Simulation summary

DFT (PBE) run on β-La finished: net magnetic moment = 0.0 μB per atom
r2SCAN meta-GGA run on Ti2AlN MAX phase finished: density = 4.35 g/cm³, energy above competing phases = -41 meV/atom, cohesive energy = 5.73 eV/atom, states at Fermi level = 0.46 per eV per atom [measured: density = 4.3 g/cm³ (H phase, from X-ray lattice parameters)]